Task: estimate the r2SCAN+rVV10 result for the band of the bend of OH bonded to two Al (the 3rd highest in wavenumber of 3 such; one mode per cell) at the reacting site after the step O-H* + O-Hf(OH)3* → (O)2Hf(OH)2* + H2O (earlier: HfCl4 binds at O-H and loses Cl as HCl, then H2O replaces the grafted group's Cl with OH, releasing HCl (three times)) on (0001)-oriented α-Al$_{2}$O$_{3}$ with a hydroxylated surface (15.3 bridging OH sites/nm²) (A$_{cell}$ = 1.4 nm²) (remark: not checked against measurements; the product may have lower forms; less sure, as it couples to atoms that were held).
Answer: IR intensity per cell with the field normal to the surface 15 km/mol

Q: What does rev-vdW-DF2 give for the band of the up-and-down vibration of H bonded to three Rh (one mode per cell) at the reacting site before the step OMe* + H* → MeOH (earlier: MeOH dissociates at a bond to H) on bare Rh(111) surface (A$_{cell}$ = 1.0 nm²) (remark: not checked against measurements)?
A: The IR intensity per cell with the field normal to the surface is 0.2 km/mol.

Task: estimate the GGA-PBEsol result for the band of the antisymmetric Hf-N stretch of NH2 bonded to Hf (mixed with the motion of the slab's own bonds; the higher in wavenumber of 2 such; one mode per cell) at the reacting site after the step N-H* + N-Hf(NH2)3* → (N)2Hf(NH2)2* + NH3 (earlier: HfCl4 binds at N-H and loses Cl as HCl, then NH3 replaces the grafted group's Cl with NH2, releasing HCl (three times)) on β-Si$_{3}$N$_{4}$(0001) with NH$_{2}$ and NH coverages of 6.0 and 6.0 nm⁻² (A$_{cell}$ = 1.5 nm²) (remark: not checked against measurements; the product may have lower forms; less sure, as it couples to atoms that were held; rough, from few k-points).
Answer: in-plane IR intensity per cell (x + y) 210 km/mol

Q: What does GGA-PBEsol give for the band of the bend of OH bonded to Si (mixed with the motion of the slab's own bonds; Si-O stretch of OH bonded to Si; one mode per cell) at the reacting site before the step O-H* + SiMe3(OEt) → O-SiMe3* + EtOH on amorphous SiO$_{2}$ with 4.1 OH/nm² (A$_{cell}$ = 1.5 nm²) (remark: not checked against measurements; one small patch, and a learned potential made the glass; less sure, as it couples to atoms that were held)?
A: The IR intensity per cell with the field normal to the surface is 67 km/mol.

Q: What does GGA-PBEsol give for the band of the O-H stretch of hydrogen-bonded OH bonded to two Zr (2 modes per cell) at the reacting site before the step O-H* + HfCl4 → O-HfCl3* + HCl on hydroxyl-covered monoclinic ZrO$_{2}$(001) with 7.5 bridged OH groups per nm² (A$_{cell}$ = 1.1 nm²) (remark: not checked against measurements)?
A: The IR intensity per cell with the field normal to the surface is 5.3 km/mol.

Task: estimate the GGA-PBEsol result for the band of the O-H stretch of hydrogen-bonded OH bonded to two Zn (the lower in wavenumber of 2 such; one mode per cell) at the reacting site after the step O-MoO2Cl* + H2O → O-MoO2(OH)* + HCl (earlier: MoO2Cl2 binds at O-H and loses Cl as HCl) on amorphous InGaZnO4 with 6.9 OH per nm² (1.2 nm² cell) (remark: not checked against measurements; one small patch, and a learned potential made the glass; the product may have lower forms; rough, from few k-points).
Answer: in-plane IR intensity per cell (x + y) 1200 km/mol

Task: estimate the GGA-PBEsol result for the band of the bend of SiH bonded to Ge and two Si (2 modes per cell) beside the reacting site before the step Si2H6(g) → Si2H5* + H* (at two bonded surface atoms (bare Ge and bare Ge)) on Si(110) covered with hydrogen except at the reacting site (A$_{cell}$ = 1.3 nm²) (remark: not checked against measurements).
Answer: IR intensity per cell with the field normal to the surface 0.9 km/mol

Task: estimate the rev-vdW-DF2 result for the band of the C-H stretch of CH3 bonded to N (the 2nd highest in wavenumber of 3 such; one mode per cell) at the reacting site after the step SiMe3* → SiMe2* + Me* (earlier: SiMe3(NMe2) dissociates at its bond to NMe2) on bare Ru(0001) surface (A$_{cell}$ = 1.0 nm²) (remark: not checked against measurements; the product may have lower forms).
Answer: IR intensity per cell with the field normal to the surface 0.1 km/mol

Q: What does GGA-PBEsol give for the band of the O-H stretch of weakly hydrogen-bonded OH bonded to Si (3 modes per cell) at the reacting site after the step O-H* + HfCl4 → O-HfCl3* + HCl on 4H-SiC(0001):OH (1 OH per top Si) (A$_{cell}$ = 1.0 nm²) (remark: not checked against measurements; an idealized termination; the product may have lower forms; rough, from few k-points)?
A: The in-plane IR intensity per cell (x + y) is 880 km/mol.

Task: estimate the r2SCAN+rVV10 result for the band of the Mo-O stretch of O bonded to C and three Mo (mixed with the skeletal bend at Mo bonded to 10 Mo and O; the lower in wavenumber of 2 such; one mode per cell) at the reacting site before the step OMe* + H* → MeOH (earlier: MeOH dissociates at a bond to H) on bare Mo(110) surface (A$_{cell}$ = 1.1 nm²) (remark: not checked against measurements).
Answer: IR intensity per cell with the field normal to the surface 0.1 km/mol

Task: estimate the rev-vdW-DF2 result for the band of the antisymmetric Hf-O stretch of OH bonded to two Hf (mixed with the symmetric Hf-O stretch of OH bonded to two Hf; Hf-O stretch of OH bonded to two Hf; 2 modes per cell) at the reacting site after the step O-H* + O-HfCl3* → (O)2HfCl2* + HCl (earlier: HfCl4 binds at O-H and loses Cl as HCl; one surface proton had also moved) on hydroxyl-covered monoclinic HfO$_{2}$(001) with 7.6 bridged OH groups per nm² (A$_{cell}$ = 1.1 nm²) (remark: not checked against measurements; the product may have lower forms; less sure, as it couples to atoms that were held).
Answer: IR intensity per cell with the field normal to the surface 7.0 km/mol

Q: What does GGA-PBEsol give for the band of the antisymmetric Ge-H stretch of GeH3 bonded to Ge (4 modes per cell) at the reacting site after the step Ge2H6(g) → GeH3* + GeH3* (at the two atoms of one dimer (bare Ge and bare Ge)) on otherwise H-terminated Ge(001)-2×1 (A$_{cell}$ = 2.6 nm²) (remark: not checked against measurements; the product may have lower forms; rough, from few k-points)?
A: The in-plane IR intensity per cell (x + y) is 570 km/mol.

Q: What does GGA-PBEsol give for the band of the symmetric Hf-N stretch of N bonded to two C and Hf (mixed with the rock of CH3 bonded to N; symmetric N-C stretch of CH3 bonded to N; one mode per cell) at the reacting site after the step O-H* + Hf(NMe2)4 → O-Hf(NMe2)3* + HNMe2 on Si$_{0.5}$Ge$_{0.5}$(100) with OH on the Si atom and H on the Ge atom of every dimer, alternating sides along the row (A$_{cell}$ = 1.2 nm²) (remark: not checked against measurements; one random arrangement of the alloy; the product may have lower forms)?
A: The IR intensity per cell with the field normal to the surface is 6.8 km/mol.

Q: What does r2SCAN+rVV10 give for the band of the antisymmetric deformation of CH3 bonded to N (3 modes per cell) at the reacting site after the step SiMe3(NMe2) → SiMe3* + NMe2* on bare Cu(100) surface (A$_{cell}$ = 1.0 nm²) (remark: not checked against measurements; the product may have lower forms)?
A: The IR intensity per cell with the field normal to the surface is 2.8 km/mol.

Q: What does GGA-PBEsol give for the band of the rock of CH3 bonded to N (mixed with the antisymmetric N-C stretch of CH3 bonded to N; the 3rd highest in wavenumber of 3 such; 6 modes per cell) at the reacting site after the step O-H* + Hf(NMe2)4 → O-Hf(NMe2)3* + HNMe2 on AlN(10-10), with one OH on each top Al and one H on each top N (0.9 nm² cell) (remark: not checked against measurements; the product may have lower forms)?
A: The IR intensity per cell with the field normal to the surface is 16 km/mol.

Q: What does GGA-PBEsol give for the band of the rock of CH3 bonded to Si (mixed with the antisymmetric Si-C stretch of CH3 bonded to Si; the 2nd highest in wavenumber of 3 such; 2 modes per cell) at the reacting site after the step SiMe3(NMe2) → SiMe3* + NMe2* on bare InAs(110) surface (A$_{cell}$ = 1.6 nm²) (remark: not checked against measurements; the product may have lower forms)?
A: The IR intensity per cell with the field normal to the surface is 1.0 km/mol.